Simulation summary

Calculations on the reaction Hf(NMe2)4 → C8H23HfN4* + H* (by C-H scission; Hf(NMe2)4 = tetrakis(dimethylamido)hafnium) at a full inhibitor layer of diethyl sulfide (bound by Et2S → C2H5S* + C2H5*; 2.7 per nm²), less one molecule per cell, on bare W(110) surface (1.48 nm² surface unit cell) with r²SCAN+rVV10 (remark: an unconfirmed saddle; the inhibitors move aside, over an unknown barrier) yield a Bader charge of the reacting W atom at the transition state of 0.26 e, a Bader charge of the reacting C atom at the transition state of 0.21 e and a Bader charge of the reacting H atom at the transition state of -0.22 e.